Simulation summary

## Mg3La2Zn3 in R3m, substitutional gallium on the zinc site (Ga_Zn) (site 1 of 3), sublattice concentration 1/12
BEEF-vdW results
remark: doubtful: it includes the strain energy of another functional's geometry
energy of substitution: -0.28 eV

## Nb3Ni5Sb5 in C2, substitutional manganese on the niobium site (Mn_Nb) (site 1 of 2), sublattice concentration 1/6
LDA results
remark: doubtful: it includes the strain energy of another functional's geometry
energy of substitution: 2.08 eV

## Zn2SiO4-V, substitutional sulfur on the oxygen site (S_O) (site 1 of 4), sublattice concentration 1/16
r²SCAN results
energy of substitution: 4.50 eV

## B2 CoAl, substitutional gold on the aluminum site (Au_Al), sublattice concentration 1/16
LDA results
remark: doubtful: it includes the strain energy of another functional's geometry
energy of substitution: 2.32 eV